First-principles data

MgHf3N4 in Pm-3m was studied in PBEsol, where its bulk modulus equals 259 GPa.

Pt2Cu5Ag in I4/mmm was studied in r²SCAN+D3(BJ)-ATM+SOC, where its formation energy equals -0.1 eV per atom.

CsYIn2Cl6 in R3 was studied in PBEsol, where its lattice constant a equals 7.776 Å, its lattice constant c equals 19.96 Å, its density equals 3.165 g/cm³, its mean distance to the nearest neighbour equals 2.788 Å and its mean distance from Cl to its nearest neighbour equals 2.635 Å.

InZr3 in I4/mmm was studied in PET-MAD-S 1.6 (machine-learned potential), where its lowest optical phonon at the zone centre (negative if imaginary) equals 119.4 cm⁻¹.